{"formula": "trigonal Al₄PAs₃", "sg": "#156", "case": "substitutional Si impurity at the As site (Si_As) (site 2 of 3), 1 in 12", "xc": "HSE06", "remark": "doubtful", "total spin magnetic moment of the cell [μ_B]": 0.000, "maximum atom-resolved spin moment [μ_B]": 0.000}
{"formula": "tetragonal ZrNbMn₂", "sg": "#123", "xc": "optPBE-vdW", "remark": "doubtful: it includes the strain energy of another functional's geometry", "enthalpy of formation [eV atom⁻¹]": -0.13}
{"formula": "trigonal Y₃ScC₂Se₂(112̄0) slab", "sg": "#156", "case": "7.3 Å film", "xc": "LDA", "calculated band gap [eV]": 0.91}
{"formula": "tetragonal TaPt₁₄Cu", "sg": "#123", "xc": "PBEsol", "C33 [GPa]": 381.3, "C44 [GPa]": 96.66, "Poisson's ratio (Voigt–Reuss–Hill average)": 0.355}
{"formula": "tetragonal Ba₂Ca₂SbBiS", "sg": "#107", "xc": "rSCAN", "remark": "doubtful", "mh* (harmonic average over directions) [m0]": 0.257}
{"formula": "rhombohedral In₄Te₂SeS", "sg": "#160", "xc": "r²SCAN+D3(BJ)", "calculated largest energy gap near the Fermi level [eV]": 0.606, "calculated highest occupied to lowest unoccupied eigenvalue gap [eV]": 0.606}
{"formula": "triclinic Zn₂SiGeP₃Sb", "sg": "#1", "xc": "LDA", "bulk modulus B0 [GPa]": 82}
{"formula": "FrZnBi", "case": "(112̄0)-oriented film, about 9 Å thick, with Sb for the outermost Bi", "xc": "r²SCAN", "calculated Eg^dir [eV]": 1.091}